Th₂SeS₃ [Pmc2₁] by rev-vdW-DF2 -> first-stage gravimetric sulfur release capacity 1.5 %
In3GaS4 [P21/m] by r2SCAN meta-GGA -> first-stage gravimetric sulfur release capacity 17.7 %
HfPS2 [P-3m1] by r²SCAN+rVV10 -> first-stage gravimetric sulfur release capacity 11.7 %